Nb4AsP3 (Cm), Sb substituting for As (site 1 of 2), 1 in 4
functional: GGA-PBEsol
substitution energy E_sub: 1.66 eV

CoNiGe4 (Fmmm), Al substituting for Ge, 1 in 16
functional: BEEF-vdW
remark: doubtful: it includes the strain energy of another functional's geometry
substitution energy E_sub: -0.71 eV

tetragonal NbIr (P4/mmm), Hf atom occupying a Nb lattice site (Hf_Nb), substitution level 1/16
functional: HSE06 hybrid DFT
substitution energy E_sub: -0.61 eV

Y2ScGaN (P4/mmm), neutral Ga-on-N antisite, 30-atom cell, from the pure elements
functional: r2SCAN meta-GGA
ΔE_f: 7.06 eV